First-principles data

[PBE0-D3(BJ)//ωB97X-D3(BJ)] gas-phase dissociation RhH(chd) → Rh(chd) + H, chd: 1,3-cyclohexadiene (remark: not checked against measurements): bond strength (BDE, 0 K) = 2.91 eV
[CCSD(T)//ωB97X-D3(BJ)] bond scission in a free Si(OH)3 molecule to form Si(OH)2 and OH (remark: not checked against measurements): bond strength (BDE, 0 K) = 3.39 eV
[CCSD(T)//ωB97X-D3(BJ)] CHF2CH + F channel of gas-phase CHF2CHF dissociation, parent molecule: 1,2,2-trifluoroethyl radical (remark: not checked against measurements): bond strength (BDE, 0 K) = 5.13 eV
[ωB97M-V//ωB97X-D3(BJ)] gas-phase dissociation FeCpCl → FeCl + Cp (remark: not checked against measurements; a ground state's spin is unsure): bond strength (BDE, 0 K) = 3.91 eV
[PBE0-D3(BJ)//ωB97X-D3(BJ)] HfH + O channel of gas-phase Hf(O)H dissociation (remark: not checked against measurements): bond strength (BDE, 0 K) = 7.83 eV
[PBE0-D3(BJ)//ωB97X-D3(BJ)] gas-phase dissociation GeCp(OH) → Ge(OH) + Cp (remark: not checked against measurements): bond strength (BDE, 0 K) = 2.82 eV
[CCSD(T)//ωB97X-D3(BJ)] gas-phase dissociation SiH(NMe2)2 → SiH(NMe2) + NMe2 (remark: not checked against measurements): bond strength (BDE, 0 K) = 2.19 eV
[PBE0-D3(BJ)//ωB97X-D3(BJ)] gas-phase dissociation InMeI → InMe + I (remark: not checked against measurements): bond strength (BDE, 0 K) = 1.79 eV
[PBE0-D3(BJ)//ωB97X-D3(BJ)] the gas-phase dissociation SeCl4 → SeCl3 + Cl (remark: not checked against measurements): bond strength (BDE, 0 K) = 1.87 eV
[r2SCAN-D4//ωB97X-D3(BJ)] Ge(OH) + Cl channel of gas-phase GeCl(OH) dissociation (remark: not checked against measurements): bond strength (BDE, 0 K) = 4.33 eV
[PBE0-D3(BJ)//ωB97X-D3(BJ)] AlBrI + Br channel of gas-phase AlBr2I dissociation (remark: not checked against measurements): bond strength (BDE, 0 K) = 4.05 eV
[r2SCAN-D4//ωB97X-D3(BJ)] the gas-phase dissociation SiH(OH) → Si(OH) + H (remark: not checked against measurements): bond strength (BDE, 0 K) = 3.01 eV